Calculated properties

With r2SCAN shifted to the HSE06 gap+SOC, we obtain for bismuth magnesium titanate (space group P4mm) a RI (long-wavelength limit) of 2.41, an ion-clamped dielectric constant of 5.80, a refractive index at 589 nm of 2.56, a long-wavelength Δn of 0.205, an optical birefringence at 589 nm of 0.283 and an energy at which direct absorption first reaches 1 per micrometre of 2.96 eV.

With r2SCAN+rVV10 shifted to the HSE06 gap, we obtain for barium strontium manganese telluride (BaSrMnTe3) (space group Pnma) a RI (long-wavelength limit) of 2.51, an ion-clamped dielectric constant of 6.32, a refractive index at 589 nm of 2.77, a long-wavelength Δn of 0.021, an optical birefringence at 589 nm of 0.028 and an energy at which direct absorption first reaches 1 per micrometre of 2.53 eV.

Calculations on C12H20O2 (space group P2_1) with r2SCAN+rVV10 shifted to the HSE06 gap yield a RI (long-wavelength limit) of 1.64, an ion-clamped dielectric constant of 2.69, a refractive index at 589 nm of 1.66, a long-wavelength Δn of 0.045, an optical birefringence at 589 nm of 0.052 and an Abbe coefficient of 45.

Calculations on chromium tin fluoride (CrSnF5) (space group Immm) with r2SCAN+U shifted to the HSE06 gap yield a RI (long-wavelength limit) of 1.71, an ion-clamped dielectric constant of 2.91, a refractive index at 589 nm of 1.75, a long-wavelength Δn of 0.092, an optical birefringence at 589 nm of 0.110 and an Abbe coefficient of 22.

With r2SCAN+U+rVV10 shifted to the HSE06 gap, we obtain for C3H3MnNaO6 (space group P2_13) a RI (long-wavelength limit) of 1.49, an ion-clamped dielectric constant of 2.22, a refractive index at 589 nm of 1.50, an Abbe coefficient of 49, an energy at which direct absorption first reaches 1 per micrometre of 5.22 eV and a calculated absorption onset energy minus bandgap of 0.18 eV.

With r2SCAN shifted to the HSE06 gap, we obtain for Ba4Ru3PoO12 (space group C2/m) a RI (long-wavelength limit) of 2.80, an ion-clamped dielectric constant of 7.82, a refractive index at 589 nm of 2.23, a long-wavelength Δn of 0.955, an optical birefringence at 589 nm of 0.173 and an energy at which direct absorption first reaches 1 per micrometre of 1.56 eV.

With r2SCAN shifted to the HSE06 gap, we obtain for thallium uranium oxide (Tl4UO5) (space group I4/m) a RI (long-wavelength limit) of 2.39, an ion-clamped dielectric constant of 5.70, a refractive index at 589 nm of 2.51, a long-wavelength Δn of 0.006, an optical birefringence at 589 nm of 0.003 and an energy at which direct absorption first reaches 1 per micrometre of 2.94 eV.

With r2SCAN shifted to the HSE06 gap, we obtain for NdZnPO (space group R-3m) a RI (long-wavelength limit) of 2.77, an ion-clamped dielectric constant of 7.69, a refractive index at 589 nm of 3.02, a long-wavelength Δn of 0.011, an optical birefringence at 589 nm of 0.043 and an energy at which direct absorption first reaches 1 per micrometre of 2.69 eV.